Calculated properties

With harmonic transition-state theory on rev-vdW-DF2, we obtain for the reaction Cu(CH3N(CH3)CH2C(CH3)O)(dmap)* → Cu(dmap)* + CH3N(CH3)CH2C(CH3)O* on Al-terminated θ-CuAl2(001) (dmap: 1-dimethylamino-2-propoxide) (remark: this method missed its lab check on barriers; a bond is so stretched that an adsorbate may be little more than its pieces; an earlier saddle may be higher) a log10 kf(200 °C) in s⁻¹ of 7.6, a log10 kf(300 °C) in s⁻¹ of 8.5 and a log10 kf(400 °C) in s⁻¹ of 9.1.

Calculations on the ligand substitution reaction [Bi(H2O)8]³⁺ + C3H4N2 → [Bi(C3H4N2)(H2O)7]³⁺ + H2O in water (ligand, in any protonation state: imidazole) with ωB97M-V/SMD//B3LYP-D4 with 12 explicit outer waters (remark: this method missed its lab check; the method's mean absolute error on like measurements is 1.8 log units) yield a log10 K_assoc at T = 25 °C of 3.3 and a ΔG°_rxn(25 °C) of -19.0 kJ mol⁻¹.

Calculations on SnCl4 adsorbed on amorphous HfO2 surface bearing 6.7 OH groups per nm² (lateral cell area: 1.19 nm²) with r2SCAN+rVV10 (remark: not checked against measurements; one patch of a glass that a learned potential made) yield a molecular adsorption energy (negative if bound) of -2.24 eV.

With HSE06 on r2SCAN geometries, we obtain for a Ga atom (bonded to 4 O; 3.92 Å from the defect) at an O vacancy holding two H (charge 0; as two H on metals; the missing O was bonded to 2 Ga and 1 Zn; nearest metals Ga at 1.9 Å, Zn at 2.1 Å, Ga at 2.5 Å, Ga at 3.1 Å and Zn at 3.4 Å) in a-InGaZnO4 (remark: such values missed their lab check; a learned potential made the glass) a ⁷¹Ga C_Q of -10.8 MHz.